DFT results

Crystal, Functional, Remark, ΔE_elec of reaction [eV], "Gibbs reaction energy at 200 °C, all gases at 1 bar each [eV]", "Gibbs reaction energy at 300 °C, all gases at 1 bar each [eV]", "Gibbs reaction energy at 400 °C, all gases at 1 bar each [eV]"
reaction 60/13 Al3Ta(s) + [Al(N(CH3)2)3]2(g) → 32/13 Al4C3(s) + 6 AlN(s) + 60/13 TaC(s) + 18 H2(g), RPBE//rev-vdW-DF2, "this method missed its lab check, putting depositions too far uphill", -7.27, -20.33, -22.18, -24.09
reaction Ir(CH2CHCHCH2)Cp(g) + 47/4 O2(g) → Ir(s) + 9 CO2(g) + 11/2 H2O(g), rev-vdW-DF2, "this method missed its lab check, putting depositions too far uphill", -50.55, -51.13, -51.33, -51.53